DFT results

Formula	Space group	System	Theory	Remark	Result
aluminum nitride	No. 186	N primary knock-on atom (PKA), WZ, PKA coordinated by 4 Al, 192 atoms, 0 K, [0.19 0.81 -1 0.17] recoil, 14° to a PKA→bonded neighbor vector, impact parameter b = 0.4 Å for Al 1.8 Å downrange	r2SCAN molecular dynamics	not checked against measurements; from the kinematics of one head-on collision with a free atom	threshold H ion energy for any lasting displacement damage 236 eV; threshold He ion energy for any lasting displacement damage 85.3 eV; threshold B ion energy for any lasting displacement damage 60.0 eV; threshold F ion energy for any lasting displacement damage 60.4 eV; threshold Ar ion energy for any lasting displacement damage 76.7 eV; threshold As ion energy for any lasting displacement damage 111 eV
parallel-stacked bilayer InSe in the AbbA BccB configuration	-	in-plane lattice strained +1% along both axes, site letters run upward, cations lowercase and anions uppercase	rev-vdW-DF2 with spin-orbit coupling	not checked against measurements	VBM relative to the vacuum level above (at 0.19 of the way from Γ to K) -5.775 eV; layer 1 contribution to the VBM (layers counted from the bottom) 50 %; layer 2 contribution to the VBM (layers counted from the bottom) 50 %; zone-center conduction-band minimum (CBM) measured from the upper-surface vacuum level -4.992 eV; projected weight of the lowest-energy conduction band state on layer 1 from the bottom 48 %; projected weight of the lowest-energy conduction band state on layer 2 from the bottom 52 %
alpha-quartz silica	-	defect pair of a N-on-O substitution and a N-on-O substitution, +1 charge state, S = 1/2, symmetry close to C1	DD-PBE0 on HSE06 geometries	-	sum of N atomic spin populations 0.93 electrons; sum of O atomic spin populations 0.05 electrons; sum of Si atomic spin populations 0.02 electrons
gaseous HfCl3Br⁺	-	doublet, cation of: bromotrichlorohafnium	ωB97X-D3(BJ)	-	zero-point vibrational energy (ZPVE) 0.117 eV; minimum harmonic frequency ω<sub>min</sub> 52 cm⁻¹; highest harmonic vibrational frequency 449 cm⁻¹
a-Ta<sub>2</sub>O<sub>5</sub> with a surface OH coverage of 4.7 per nm²	-	reaction [C5H7O2]* + Ru(EtCp)2 → EtCp* + [C5H7O2]Ru(EtCp)* (Ru(EtCp)2 = bis(ethylcyclopentadienyl)ruthenium) at a full inhibitor layer of acetylacetone (enol) (bound by Hacac + OH* → C5H7O2* + H2O; 3.1 per nm²), less one molecule per cell,, 1.27 nm² supercell	HSE06-D3(BJ)//r2SCAN+rVV10	not checked against measurements; one patch of a glass that a learned potential made; the slab has a lower form	ΔE<sub>rxn</sub> (separated reactants → adsorbed products) 2.02 eV
gaseous FeH2(CO)4	-	-	ωB97X-D3(BJ)	-	dipole moment 0.67 D
otherwise clean Si(001)-2×1 with rebonded SB steps	-	reaction Cl* + H* → HCl(g) (recombinative desorption) at two neighbouring rebonded atoms at a step's foot (Si-Cl and Ge-H), 4.73 nm² cell	r2SCAN+rVV10	a structure isn't fully relaxed; the steps were kept buckled, though a level form with spins is lower in some methods	zero-point vibrational energy (ZPVE) correction to the reaction energy for forming the separated products -0.08 eV
aqueous cleavage of the Si-H bond of Si-H on the dimer of a nine-atom cage cut from Si(100) and capped with H (a cluster model of silicon) by HF2⁻	-	3 extra explicit H2O, [etchant] = 1 M, associative pathway	LC-ωPBE-D3(BJ)/SMD//B3LYP-D4	this method missed its lab check; the change with temperature is unreliable	per-bond log10 TST rate (rate in s⁻¹) for 1 M etchant at T = 80 °C -6.6